Simulation summary

r2SCAN+rVV10 with HSE06 band edges gives Al5C3N(0001) covered by NiSi(111) (remark: this method failed a lab check: a barrier's change between two metals on one substrate) a Schottky barrier Φ_n of 0.818 eV and a Schottky barrier Φ_p of 1.48 eV.
r2SCAN+rVV10 with HSE06 band edges gives a bilayer with YOBr on top of PtSeS a conduction band offset of the top layer with respect to the bottom layer of 2.44 eV.
r²SCAN gives GaBe2CuS4 [I-42m] a magnetization M of 0.00 μB per atom.
r2SCAN+rVV10 predicts that GdScO3(100) grown on LaGaO3(001) has a work of separation of 3.02 J/m^2, a minimum distance across the interface d_min of 1.98 Å and an interface dipole (ID) of -0.250 eV.